ordered CuGaTe0.5Se1.5 in C2, #5, (1 1 0) surface
functional: DFT-r2SCAN
surface energy: 0.44 J/m2

defect chalcopyrite zinc gallium selenide, (1 0 3) surface
functional: r2SCAN+rVV10
surface energy: 0.68 J/m2

Hg2GeTe4 in I-42m, #121, (1 0 2) surface
functional: r2SCAN+rVV10
surface energy: 0.36 J/m2

SrNi5P2 in Immm, (001) surface
functional: DFT-r2SCAN
surface energy: 1.35 J/m2

WPd7 in I4/mmm, #139, (1 1 4) surface
functional: DFT-r2SCAN
surface energy: 1.65 J/m2

CaMoO3 in Pnma, (101) surface
functional: DFT-PBEsol
surface energy: 1.29 J/m2

Ti4AlC3 in P6_3/mmc, #194, (0001) surface
functional: DFT (LDA)
surface energy: 2.15 J/m2

Cu2NiTeO6 in Ibca, (011) surface
functional: r2SCAN+U
surface energy: 1.21 J/m2

In2GeSe in P2_1/m, #11, (0 0 1) surface
functional: r2SCAN+rVV10
surface energy: 0.27 J/m2

Ag5SbS4 in Cmc21, (110) surface
functional: r2SCAN+rVV10
surface energy: 0.58 J/m2

Zr2CuSi2 in C2/m, #12, (3 1 1) surface
functional: DFT-r2SCAN
surface energy: 1.97 J/m2

YZr3N in Pm-3m, #221, (1 0 0) surface
functional: DFT-r2SCAN
surface energy: 1.34 J/m2

Zr2Ni3Si in P6_3/mmc, #194, (0001) surface, spin-unpolarized
functional: DFT-PBEsol
surface energy: 2.15 J/m2

Pt9Ag17Al in R3m, (0001) surface
functional: DFT-r2SCAN
surface energy: 1.02 J/m2

Mg3WN4 in Pmn2_1, #31, (1 2 0) surface
functional: DFT-r2SCAN
surface energy: 1.34 J/m2

HfNb2C2 in Immm, #71, (0 0 1) surface
functional: r2SCAN+rVV10
surface energy: 3.21 J/m2

CeTiGe in P4/nmm, #129, (0 0 1) surface
functional: DFT-r2SCAN
surface energy: 0.77 J/m2

La2MgSi2 in P4/mbm, #127, (2 1 1) surface
functional: DFT-r2SCAN
surface energy: 1.07 J/m2

MgTiGa2 in P4/mmm, #123, (1 1 0) surface
functional: DFT-r2SCAN
surface energy: 1.31 J/m2

BiSc3S6 in P21/m, (30-1) surface
functional: DFT-r2SCAN
surface energy: 0.47 J/m2

Cs4KBi4 in C2/m, #12, (2 0 1) surface
functional: r2SCAN+rVV10
surface energy: 0.28 J/m2

ordered Sr0.25Ca0.75NiS2O8 in C2, #5, (1 0 0) surface
functional: DFT-r2SCAN
surface energy: 0.55 J/m2

ZrMnIr in Imma, #74, (1 0 3) surface
functional: DFT-r2SCAN
surface energy: 2.25 J/m2

KMo3Te3 in P6_3/m, #176, (21-30) surface
functional: r2SCAN+rVV10
surface energy: 0.34 J/m2